Simulation summary

[PET-OMAD-S (machine-learned potential)] BIn₃N₄ (P6̄m2, No. 187) (remark: without LO-TO splitting): maximum zone-center phonon frequency (no LO-TO splitting) = 841 cm^-1
[PET-OMAD-S (machine-learned potential)] Al₄As₅B (I4̄m2, No. 119) (remark: without LO-TO splitting): maximum zone-center phonon frequency (no LO-TO splitting) = 564 cm^-1
[DFT (PBEsol)] Ba2OsN2 (I4/mmm) (remark: without LO-TO splitting): maximum zone-center phonon frequency (no LO-TO splitting) = 907 cm^-1
[DFT (r2SCAN)] TiMoCN (P4/mmm), on the lattice of TiZrCN (remark: without LO-TO splitting): maximum zone-center phonon frequency (no LO-TO splitting) = 458 cm^-1